Simulation summary

1. amorphous ZrO2 network, reaction Zr-O + H2O → Zr-OH + H-O of one molecule with one Zr-O bond, at one 1.96 Å bond picked for a low product, with the attacked Zr bonded to 6 O, and the leaving O to 2 Zr at an angle of 146° to the bond, in the product: r2SCAN+rVV10 (remark: a learned potential made the glass; other bonds change too; the attacked bond doesn't fully break) distance from the attacked Zr to the leaving O 2.40 Å, distance from the attacked Zr to the molecule's O 2.17 Å, distance from the molecule's O to the transferred H 2.65 Å, distance from the leaving O to the transferred H 0.99 Å
2. amorphous Zr2Al2O7 network, reaction Zr-O + H2O → Zr-OH + H-O of one molecule with one Zr-O bond, after reaction at one 2.18 Å bond chosen for a low-lying TS, a site with 6 O neighbors on the attacked Zr and 3 Zr on the leaving O, at 104° and 133° to the bond: r2SCAN+rVV10 (remark: a learned potential made the glass; other bonds change too; the attacked bond doesn't fully break) distance from the attacked Zr to the leaving O 2.20 Å, distance from the attacked Zr to the molecule's O 2.30 Å, distance from the molecule's O to the transferred H 3.54 Å, distance from the leaving O to the transferred H 0.99 Å
3. amorphous ZrSiO4, reaction Zr-O + H2O → Zr-OH + H-O of one molecule with one Zr-O bond, at one 2.02 Å bond picked for a low product, with the attacked Zr bonded to 6 O, and the leaving O to 3 Zr at angles of 92° and 159° to the bond, in the product: r2SCAN+rVV10 (remark: a learned potential made the glass; other bonds change too; the attacked bond doesn't fully break) distance from the attacked Zr to the leaving O 2.19 Å, distance from the attacked Zr to the molecule's O 2.15 Å, distance from the molecule's O to the transferred H 3.02 Å, distance from the leaving O to the transferred H 0.98 Å